Calculated properties

| Compound | Space group | Functional | Result |
|---|---|---|---|
| RbGdCuTe<sub>3</sub> | Cmcm | r²SCAN+rVV10 | 5d-projected local density of states at the Fermi level per eV per gadolinium atom 0.17; 4f-projected local density of states at the Fermi level per eV per gadolinium atom 0.067; 3d-projected local density of states at the Fermi level per eV per copper atom 0.67; 5s-projected local density of states at the Fermi level per eV per tellurium atom 0.005; 5p-projected local density of states at the Fermi level per eV per tellurium atom 0.97 |
| Nb<sub>2</sub>Au | Fmmm | DFT (r2SCAN) | 4d-projected local density of states at the Fermi level per eV per niobium atom 0.68; 5d-projected local density of states at the Fermi level per eV per gold atom 0.15 |
| Y8PtS3 | P63mc | r²SCAN+rVV10 | 4d-projected local density of states at the Fermi level per eV per yttrium atom 0.74; 5d-projected local density of states at the Fermi level per eV per platinum atom 0.15; 3p-projected local density of states at the Fermi level per eV per sulfur atom 0.051 |
| AgNiPuO<sub>6</sub> | P-31c | r²SCAN+U | 4d-projected local density of states at the Fermi level per eV per silver atom 0.24; 3d-projected local density of states at the Fermi level per eV per nickel atom 0.12; 6d-projected local density of states at the Fermi level per eV per plutonium atom 0.007; 5f-projected local density of states at the Fermi level per eV per plutonium atom 0.15; 2p-projected local density of states at the Fermi level per eV per oxygen atom 0.10 |
| LaCu<sub>2</sub>As<sub>2</sub>O<sub>4</sub>Te<sub>2</sub> | C2/m | DFT (r2SCAN) | 5d-projected local density of states at the Fermi level per eV per lanthanum atom 0.006; 4f-projected local density of states at the Fermi level per eV per lanthanum atom 0.002; 3d-projected local density of states at the Fermi level per eV per copper atom 0.28; 4s-projected local density of states at the Fermi level per eV per arsenic atom 0.009; 4p-projected local density of states at the Fermi level per eV per arsenic atom 0.045; 2p-projected local density of states at the Fermi level per eV per oxygen atom 0.015 |
| Ba<sub>5</sub>SrAu<sub>4</sub> | C2/m | DFT (r2SCAN) | 5d-projected local density of states at the Fermi level per eV per barium atom 0.74; 4d-projected local density of states at the Fermi level per eV per strontium atom 0.46; 5d-projected local density of states at the Fermi level per eV per gold atom 0.021 |
| Ca<sub>2</sub>NiCuP<sub>2</sub> | P-6m2 | DFT (r2SCAN) | 3d-projected local density of states at the Fermi level per eV per calcium atom 0.11; 3d-projected local density of states at the Fermi level per eV per nickel atom 0.66; 3d-projected local density of states at the Fermi level per eV per copper atom 0.11; 3p-projected local density of states at the Fermi level per eV per phosphorus atom 0.28 |
| HfPt<sub>4</sub>Zn<sub>2</sub>In | P4/mmm | DFT (r2SCAN) | 5d-projected local density of states at the Fermi level per eV per hafnium atom 0.47; 5d-projected local density of states at the Fermi level per eV per platinum atom 0.15; 3d-projected local density of states at the Fermi level per eV per zinc atom 0.005; 5s-projected local density of states at the Fermi level per eV per indium atom 0.047; 5p-projected local density of states at the Fermi level per eV per indium atom 0.23 |
| Ti<sub>3</sub>Ga | I4/mmm | DFT (r2SCAN) | 3d-projected local density of states at the Fermi level per eV per titanium atom 0.72; 4s-projected local density of states at the Fermi level per eV per gallium atom 0.014; 4p-projected local density of states at the Fermi level per eV per gallium atom 0.35 |
| LaMg<sub>5</sub>Ga<sub>2</sub> | Immm | DFT (r2SCAN) | 5d-projected local density of states at the Fermi level per eV per lanthanum atom 0.88; 4f-projected local density of states at the Fermi level per eV per lanthanum atom 0.10; 4s-projected local density of states at the Fermi level per eV per gallium atom 0.027; 4p-projected local density of states at the Fermi level per eV per gallium atom 0.47 |
| Y5Pd4Al | P4/mmm | DFT (r2SCAN) | 4d-projected local density of states at the Fermi level per eV per yttrium atom 0.66; 4d-projected local density of states at the Fermi level per eV per palladium atom 0.17; 3p-projected local density of states at the Fermi level per eV per aluminum atom 0.26 |
| BiSb<sub>2</sub> | Cm | r²SCAN+rVV10 | 6s-projected local density of states at the Fermi level per eV per bismuth atom 0.008; 6p-projected local density of states at the Fermi level per eV per bismuth atom 0.027; 5s-projected local density of states at the Fermi level per eV per antimony atom 0.008; 5p-projected local density of states at the Fermi level per eV per antimony atom 0.042 |